With HISS, we obtain for the LuSeO3F(010) surface [No. 11] (slab thickness = 6.9 Å) an electron affinity of 1.53 eV.

With rVV10, we obtain for Bi substituting for Ge (5-fold site) in ZrNi2Ge3 [I4/mmm] (1 in 12) a density of states within about 0.4 eV of the Fermi level of 0.441 states/eV per atom.